First-principles data

formula, space group, case, theory, result
tetragonal MoCuAl2, "P4/mmm, No. 123", -, LDA, DOS within ~0.4 eV of EF 0.570 states/eV per atom; largest single-site spin moment (m_max) 0.000 μ_B
tetragonal V4W3Mn, "P4/mmm, No. 123", "neutral missing W atom (8-fold site), 32-atom supercell", r2SCAN+rVV10, DOS within ~0.4 eV of EF 0.748 states/eV per atom